Computed values

amorphous InGaZnO4, O atom (bonded to 2 In and 2 Zn; 2.86 Å from the defect) at an O vacancy holding one H (charge +1; as H on metal; the missing O was bonded to 1 In, 1 Ga and 2 Zn; nearest metals Zn at 2.1 Å, Ga at 2.1 Å, In at 2.1 Å, Zn at 2.3 Å and Zn at 3.3 Å) by DFT-r2SCAN (remark: not checked against measurements; a learned potential made the glass; without the cell's charged background, about 0.2 eV higher per unit of positive charge; with the core hole its sign may differ) → initial-state O 1s binding-energy shift (relative to its element's mean in the defect-free film) 0.51 eV, initial-state O 1s binding-energy shift (relative to the same atom without the defect) 0.06 eV
bare Mo(110), reaction Hthd → thd* + H* (by O-H scission; Hthd = 2,2,6,6-tetramethyl-3,5-heptanedione (enol)), 1.54 nm² cell by r2SCAN+rVV10 → O-H distance at the transition state (a bond that the reaction breaks) 1.21 Å, lower bound on the transition state's imaginary frequency 1375 cm-1, zero-point correction to the transition-state energy (relative to the separated reactants) -0.31 eV
OH-terminated amorphous HfO2 (6.7 OH nm⁻²), reaction O-H* + HfCp(NMe2)3 → O-Hf(C5H5)(NMe2)2* + HNMe2 (HfCp(NMe2)3 = (cyclopentadienyl)tris(dimethylamido)hafnium) at a full inhibitor layer of bis(dimethylamino)dimethylsilane (bound by SiMe2(NMe2)2 + H* → SiC4H12N* + C2H7N; 1.7 per nm²), 1.19 nm² supercell by ωB97M-V//r2SCAN+rVV10 (remark: not checked against measurements; one patch of a glass that a learned potential made) → transition-state energy (relative to the separated reactants) 0.78 eV, activation barrier (from the adsorbed state) 1.71 eV, shift of the transition-state energy by the inhibitor (inhibited less uninhibited surface, each at its best site) 2.59 eV
clean Si(100)-p(2×2) with buckled dimers, Sn atom (in C6H18N3Sn; bonded to 3 N) of reacted Sn(NMe2)4 (split into C6H18N3Sn (on Si) and C2H6N (on Si)), adsorbed at an areal density of 0.85/nm² by r2SCAN ΔSCF on r2SCAN+rVV10 geometries (remark: its lab check passed, but had no case like this; its calibration, in a metal, may not carry over; other products may be lower) → core-level Sn 3d5/2 binding energy (from the vacuum level of the adsorbate-free surface, calibrated to one measured line) 491.46 eV
splitting of surface-bound HCOOH into surface-bound COOH and H on the ruthenium (0001) surface already carrying 1.3 ethylcyclopentadienyl ligands per square nanometer, surface cell area 1.59 nm² by optB88-vdW//rev-vdW-DF2 (remark: the same calculation in rev-vdW-DF2 missed its lab check on clean surfaces' barriers) → activation barrier from the adsorbed reactant 0.27 eV, reverse activation barrier from the separately adsorbed products 1.08 eV
H interstitial in an amorphous In-Ga mixed oxide (In:Ga = 2:1 by moles of metal), averaged over samples, EF at the CBM, relative to ½H2 by HISS (remark: a learned potential made the glass; the activation energy is too high, to judge by measurements) → lowest formation energy plus long-range migration barrier (charge +1) 0.43 eV
gaseous trifluoroacetic acid (CF3COOH), O atom (bonded to C), free molecule by r2SCAN+rVV10 → bond length O-C 1.19 Å
gaseous CH2CCl by ωB97M-V//ωB97X-D3(BJ) (remark: not checked against measurements) → adiabatic ionization energy 8.01 eV